Simulation summary

At the HSE06 level, defect complex of N_O and H near the interface of amorphous Al2O3 on amorphous InGaZn4O7 (a-Al2O3 side of interface 1, d = 0.3 Å) (remark: one site in one model; the glass itself may hold the carrier; includes a wider rearrangement of the stack; an unsure charge correction; this method missed its lab check) shows a +6/+3 trap level above the valence band edge of amorphous InGaZn4O7 of 0.79 eV.
According to TASK, In on Hf's site near the interface of amorphous HfO2 on amorphous InGaZn4O7 (1.1 Å into the amorphous HfO2 from interface 2, at a site bonded to 6 O) (remark: one site in one model; a metastable level in HSE06; not converged with the cell's size; the same calculation in HSE06 missed its lab check) has a 0/-1 trap level above the valence band edge of amorphous InGaZn4O7 of 0.44 eV.